Calculated properties

HfFeCoB2 [I-4m2] / r2SCAN / nearest neighbours (B–B) 1.79 Å / nearest neighbours (Co–B) 2.17 Å / nearest neighbours (Fe–B) 2.17 Å / nearest neighbours (Hf–B) 2.55 Å
KZnBr3·2H2O [P21/c] / r2SCAN / nearest neighbours (O–H) 0.97 Å / nearest neighbours (Zn–O) 2.03 Å / nearest neighbours (Zn–Br) 2.37 Å / nearest neighbours (K–O) 2.77 Å
CaZn4Ge3 [P4/mmm] / r2SCAN / nearest neighbours (Ge–Ge) 2.47 Å / nearest neighbours (Zn–Ge) 2.53 Å / nearest neighbours (Ca–Ge) 3.29 Å
La5Ni2Sb [I4/mcm, No. 140] / r2SCAN / nearest neighbours (La–Ni) 3.00 Å / nearest neighbours (La–Sb) 3.43 Å